## AgYCa2AsBr5 in #156
r2SCAN+rVV10 results
volume per atom: 29.5 Å3/atom

## MnLi17N6 in #71
DFT-r2SCAN results
calculated band gap: 0.48 eV

## Mg2Y in #227, interstitial H
DFT-r2SCAN results
change in total magnetic moment of the cell on adding one H atom: 0.00 μ_B

## Au2CaF12 in #115
r2SCAN+rVV10 results
calculated band gap: 2.18 eV

## AlSi3C3N in P3m1, B on Si's site
r2SCAN, against HSE06's band edges results
depth of the donor charge transition level from the CBM: 3.11 eV
acceptor level position above E_v: 1.03 eV
depth ΔE of the deepest defect level from the closer of E_c and E_v: 1.03 eV
peak position of the acceptor luminescence band: 1.20 eV
classical barrier for nonradiative carrier capture: 0.39 eV

## InSiAsO6 in #149
r2SCAN+rVV10 results
vertical energy gap from the conduction band edge to the next band up: 3.71 eV
closest approach in energy of the top valence band to the next lower band around the VBM: 0.11 eV
smallest principal effective mass of holes: 1.56 mₑ
highest hole effective mass in any crystal direction: 8.23 mₑ
depth of the highest opposite-spin valence state below the valence band maximum: 0.00 eV
energy separation between the highest and second-highest valence bands at the VBM k-point: 0.33 eV

## La2Ti2SiO9 in C2/m
HSE06 with spin-orbit coupling where it matters, over all directions results
effective mass of electrons: 2.30 mₑ

## double perovskite InBa2SbO6
DFT-r2SCAN results
compression modulus: 149 GPa

## Nb6Al2O11 in #164
DFT-r2SCAN results
magnetic moment per atom: 0.00 μ_B/atom

## Sb3Te4 in #166
r2SCAN+D4 results
magnetic moment per atom: 0.00 μ_B/atom

## V16BeAg8Ca3O48 in #1
DFT-PBEsol results
compression modulus: 57 GPa

## CoFe3Sc2 in #194
DFT-r2SCAN results
compression modulus: 123 GPa

## SrAu2SnSe4 in I222
rev-vdW-DF2 results
magnetic moment per atom: 0.00 μ_B/atom

## monoclinic WNb12O33
DFT-r2SCAN results
shear modulus: 68 GPa
Young modulus: 181 GPa

## Al3Hf3C in #227
DFT-r2SCAN results
formation energy per atom: -0.59 eV per atom

## AgCaAsO4 in #63, (111) face
DFT-r2SCAN results
γ_surf: 0.71 J/m2